Simulation summary

Task: estimate the PBEsol result for CeZr2C2N (P4/nmm).
Answer: bulk modulus 195 GPa

Task: estimate the r²SCAN+rVV10 result for the (010) GaS2 surface (P-1).
Answer: ionization energy 5.34 eV

Task: estimate the HSE06 result for TiVO4 (C2221).
Answer: calculated smallest direct gap 2.21 eV, calculated density 4.05 g/cm3 and energy relative to competing phases 29 meV atom⁻¹

Task: estimate the HSE06 result for CaCs2GeCl6 (Fm-3m).
Answer: calculated VBM–CBM gap 4.73 eV

Q: What does the study of doping limits (r²SCAN+rVV10, against HSE06's band edges) give for Cd4Te2SeS (R3m)?
A: The p-type doping limit above the VBM is -0.36 eV and the n-type doping limit below the CBM is -0.73 eV.

Task: estimate the HSE06+D3 result for rhombohedral CsGeBr3.
Answer: net spin moment 0.00 μB per atom

Task: estimate the HSE06 result for Be3SeS2 (Pmc21).
Answer: calculated VBM–CBM gap 3.83 eV

Q: What does r2SCAN give for CuW2N3 (P63/mmc)?
A: The calculated density is 12.17 g/cm3, the energy relative to competing phases is 59 meV atom⁻¹, the E_coh is 6.11 eV/atom and the total DOS at the Fermi energy is 0.26 per eV per atom.

Task: estimate the r2SCAN result for AuGdO3 (Pbcm).
Answer: bulk modulus 126 GPa

Task: estimate the r²SCAN+U result for Ba4Ni3CrP8O28 (P1).
Answer: calculated density 4.05 g/cm3 and energy relative to competing phases 83 meV atom⁻¹

Q: What does r2SCAN give for the (0001) LaLi3N2 surface (P-3m1) (remark: may be polar)?
A: The specific surface energy is 1.36 J m⁻².

Task: estimate the r2SCAN result for MgBi2YNaI12 (P312).
Answer: ΔE_f -1.03 eV/atom

Task: estimate the r2SCAN result for the (102) surface of OsSi2P4 (P21).
Answer: specific surface energy 1.20 J m⁻²

Task: estimate the optB86b-vdW result for AuSb16F47 (P1).
Answer: calculated density 4.82 g/cm3 and energy relative to competing phases 31 meV atom⁻¹

Task: estimate the the study of doping limits (r²SCAN+rVV10, against HSE06's band edges) result for Ga3MgLiSiTe2Se6 (P1).
Answer: p-type doping limit above the VBM 1.01 eV, n-type doping limit below the CBM 1.41 eV and lower of the n-type and p-type doping limits 1.01 eV

Task: estimate the the study of a defect (r²SCAN+rVV10, against HSE06's band edges, with one trapped carrier's self-interaction removed) result for a potassium atom occupying a barium lattice site in TiHfPt2Ba4O12 (P63mc).
Answer: defect formation energy at mid-gap under the most favorable growth conditions -0.54 eV